Calculated properties

TlAgCa2Cl6 [R3] | r2SCAN+rVV10 | mean electron mass 1.00 m_e
C18H18CoN4O6 [P-1] | HSE | calculated least direct gap 3.17 eV
C$_{8}$H$_{12}$N$_{2}$O$_{3}$ [P-1] | r2SCAN+rVV10 | elastic constant (C44) 10.2 GPa | elastic constant (C55) 5.9 GPa | elastic constant (C66) 3.4 GPa | elastic constant (C14) 0.3 GPa | elastic constant (C15) 2.0 GPa | elastic constant (C16) 0.3 GPa
K4LaNp3S8 [R-3m] | r2SCAN+rVV10 | site moments (La) 0.03 μB | site moments (Np) 3.66 μB
Ir$_{4}$InSn$_{6}$ [I-42m] | r²SCAN | field gradient Vzz (In) 9.24 ×10²¹ V/m² | field gradient's asymmetry (In) 0.00 | quadrupole coupling size (In) 173 MHz | highest NQR line (In) 28.8 MHz
C$_{8}$H$_{12}$N$_{2}$NiO$_{4}$S$_{2}$ [P2$_{1}$] | r2SCAN+rVV10 | electron density of states mass 15 m_e | effective density of conduction states at 300 K 1.5e+21 per cm³ | distance to the next conduction band of its spin 0.00 eV | distance to the conduction bottom of the other spin 0.57 eV | hole mass 4.7 m_e | hole mass within layers 5.9 m_e
ordered Rb$_{0.8}$Li$_{0.2}$I [R-3m] | r2SCAN shifted to the HSE06 gap + SOC | refractive index at 589 nm (across c) 1.79 | refractive index at 589 nm (along c) 1.80
La2CuSnSe5 [Cmc2_1, #36] | r2SCAN+rVV10 | calculated band gap with spin-orbit coupling 0.00 eV
Eu$_{2}$Pt$_{3}$CuSi$_{4}$ [P-4m2] | r²SCAN | energy of formation -0.9 eV/atom
Mg3IrGa3 [C2/m] | r²SCAN | plasma frequency 4.90 eV | rms Fermi velocity 7.11 ×10⁵ m/s | resistivity times mean free path 15.7 ×10⁻¹⁶ Ω m² | lowest plasma frequency 3.19 eV | highest plasma frequency 6.40 eV | resistivity times mean free path along best axis 10.0 ×10⁻¹⁶ Ω m²
Nb3Au [Pm-3n] | r²SCAN | plasma frequency 3.57 eV | rms Fermi velocity 2.48 ×10⁵ m/s | resistivity times mean free path 11.2 ×10⁻¹⁶ Ω m² | spin polarisation of current 5 %
Bi$_{2}$NiGaO$_{6}$ [R3] | r2SCAN+U | shear modulus 59.3 GPa | Young's modulus 154 GPa | Poisson ratio 0.30 | density 8.73 g/cm³ | hydrostatic bulk modulus 122 GPa | universal anisotropy index 0.29
TlCu$_{6}$O$_{8}$I [Fm-3m] | r²SCAN | site moments (Cu) 0.44 μB | site moments (I) 0.07 μB | site moments (O) 0.15 μB
Pd$_{6}$Zn [R-3m] | r²SCAN | absorption of a small sphere in water (400 to 700 nm) 19 μm²/μm³ | absorption of a small sphere in water (700 to 1350 nm) 4.1 μm²/μm³
Y$_{4}$AsPS$_{2}$ [P2/m] | r²SCAN | elastic constant (C11) 162 GPa | elastic constant (C12) 44.4 GPa | elastic constant (C13) 59.2 GPa | elastic constant (C22) 168 GPa | elastic constant (C23) 60.7 GPa | elastic constant (C33) 152 GPa
Ta$_{3}$MoS$_{6}$ [P6$_{3}$22] | r²SCAN | shear modulus 84.0 GPa | Young's modulus 203 GPa | Poisson ratio 0.21 | density 7.79 g/cm³ | hydrostatic bulk modulus 117 GPa | universal anisotropy index 0.02
Cs$_{2}$Na$_{2}$CeS$_{4}$ [C2/m] | r2SCAN+rVV10 | electrons per atom (filled shells, Cs 5p) 6.0 | band centre from the valence band top (filled shells, Cs 5p) -7.81 eV | electrons per atom (filled shells, Ce 5d) 2.1 | electrons per atom (filled shells, Ce 4f) 1.0 | band centre from the valence band top (filled shells, Ce 4f) -0.55 eV | electrons per atom (filled shells, S 3p) 5.0
β-thorium diarsenide | r²SCAN | permittivity at 633 nm (ε1) 3.3 | permittivity at 633 nm (ε2) 6.7
TiIrPtGa [I-4m2] | r²SCAN | calculated band gap 0.0 eV
La2RhAu [R-3m] | r²SCAN | resistivity times mean free path along worst axis 25.0 ×10⁻¹⁶ Ω m²
C2H6CsNO4S2 [P21/c] | r2SCAN+rVV10 shifted to the HSE06 gap | onset of direct absorption at 1 per μm 7.89 eV | calculated onset above band gap 0.49 eV | onset of direct absorption at 10 per μm 8.22 eV | direct absorption at 589 nm 0.00 per μm | efficiency of an ideal solar cell 0.5 μm thick by direct absorption 0.0 %
Na$_{2}$SmSbS$_{4}$ [P2/m] | r2SCAN shifted to the HSE06 gap | refractive index at long wavelengths 2.65 | electronic permittivity 7.04 | refractive index at 589 nm 2.96 | birefringence at long wavelengths 0.254 | birefringence at 589 nm 0.405 | onset of direct absorption at 1 per μm 2.37 eV
RbY$_{3}$F$_{10}$ [Fm-3m] | r²SCAN | mean electron mass 1.40 m_e
CeMnIrSi$_{2}$ [I-4m2] | r²SCAN | states at Fermi level with spin-orbit coupling 0.71 per eV per atom
K$_{2}$TiO$_{3}$ (potassium metatitanate) [Cmcm] | r²SCAN | shear modulus 28.0 GPa | Young's modulus 73.0 GPa | Poisson ratio 0.30 | density 3.04 g/cm³ | hydrostatic bulk modulus 60.4 GPa | universal anisotropy index 2.0; vs experiment: density 3.1 g/cm³ (orthorhombic, 298 K)
Ba7Sr2 [P-31m] | r²SCAN | energy of formation 0.0 eV/atom
La2Au4ZnSi3 [P-4m2] | r²SCAN | interband ε2 (3 eV) 12 | interband ε2 (5 eV) 7.5
ordered SrGa$_{0.75}$Al$_{0.25}$ [Pmm2] | r²SCAN | interband ε2 (0.5 eV) 23 | interband ε2 (0.75 eV) 17 | interband ε2 (1 eV) 15 | interband ε2 (1.25 eV) 19 | interband ε2 (1.5 eV) 16 | interband ε2 (2 eV) 11
Cm$_{2}$(CN$_{2}$)$_{3}$ [C2/m] | r²SCAN | hole mass (normal to the ab plane) 1.1 m_e | hole mass (along b) 4.4 m_e | hole mass (along a) 13 m_e
Sc$_{4}$CoCu$_{2}$Zn [R-3m] | r²SCAN | interband ε2 (0.5 eV) 99 | interband ε2 (0.75 eV) 40 | interband ε2 (1 eV) 22 | interband ε2 (1.25 eV) 10 | interband ε2 (1.5 eV) 9.6 | interband ε2 (2 eV) 11
CeAuSiH [P-3m1] | r²SCAN | field gradient Vzz (Si) 2.89 ×10²¹ V/m² | field gradient's asymmetry (Si) 0.04 | field gradient Vzz (H) 0.36 ×10²¹ V/m² | field gradient's asymmetry (H) 0.01 | quadrupole coupling size (H) 0.025 MHz | highest NQR line (H) 0.019 MHz
La$_{6}$Pt$_{13}$Zn$_{4}$ [Im-3m] | r²SCAN | absorption of a small sphere in water (400 to 700 nm) 16 μm²/μm³ | absorption of a small sphere in water (700 to 1350 nm) 5.1 μm²/μm³